Computed values

Compound; Case; Theory; Remark; Bader charge of the La atom [e]; Total Bader charge of the ligands [e]; Outward displacement of the La atom [Å]; Length of the La atom's shortest bond to the surface [Å]; Number of the La atom's remaining bonds to the surface
bare hexagonal La2O3(0001); top La atom (originally bonded to 6 O) carrying 3 CH3COO (the surface has 3 H on its O atoms), 1.20 nm² cell; r²SCAN+rVV10; a state may be metastable; 2.17; -2.46; 0.14; 2.31; 5